DFT results

HSE06 gives cubic NaLiSr₂H₆ in Fm3̄m a computed E_g (direct) of 2.69 eV.

r2SCAN+rVV10 predicts that Na2Li3Hg2Bi5 in I4mm has a ΔH_f of -0.3 eV per atom.

r2SCAN+rVV10 predicts that rhombohedral Li₄Mg₂Al₅H₅ in R3̄m has a magnetic moment per atom of 0.0 μ_B/atom.

PBE predicts that tetragonal Li₈Pb₅ in I4/mmm has a mass density of 6.61 g/cc, a decomposition energy (negative if stable) of 9 meV per atom, a cohesive energy E_c of 2.42 eV per atom and a Fermi-level density of states of 0.30 per eV per atom.

r2SCAN+D4 predicts that HAsO2 in Pna21 has a magnetic moment per atom of 0.0 μ_B/atom.

r²SCAN gives rhombohedral Rb₂CaSn₃O₈ in R3̄m a volume per atom of 17 Å3/atom.

r²SCAN predicts that SrCaLaN2 in P3m1 has a ΔH_f of -1.1 eV per atom.

r2SCAN+D4 predicts that Hf2NbHS6 in R3m has a minimum eigenvalue of the hole effective-mass tensor of 0.34 m₀, a vertical energy spacing from the valence band edge to the next band below of 0.00 eV and a mean in-plane effective mass of holes m_h* of 0.34 m₀.

r2SCAN+rVV10 gives cubic PdAl₂ in Fm3̄m a computed bandgap energy of 0.0 eV.

r2SCAN+rVV10 gives cubic Cs₂InAlCl₆ in Fm3̄m a magnetic moment per atom of 0.0 μ_B/atom.

r²SCAN gives tetragonal BaRhCd₂F in I4/mmm a volume per atom of 24 Å3/atom.

r²SCAN gives cubic K₆SrO₄ in P4̄3m a volume per atom of 24 Å3/atom.